Calculated properties

r2SCAN predicts that an In atom (bonded to 5 O; 3.59 Å from the defect) at interstitial H (charge -1; as H on metal; nearest metals Zn at 1.7 Å, In at 1.9 Å, Zn at 2.6 Å, Zn at 3.4 Å and Ga at 3.4 Å) in amorphous InGaZnO4 (remark: not checked against measurements; a learned potential made the glass; usually not the lowest form at this charge; without the cell's charged background, about 0.2 eV higher per unit of positive charge; with the core hole its sign may differ) has an In 1s XPS binding energy shift (initial-state approximation) referenced to the mean of all In sites in the defect-free film of -0.09 eV and an initial-state In 1s core-level shift (CLS) from the same atom's binding energy in the pristine structure of -0.01 eV.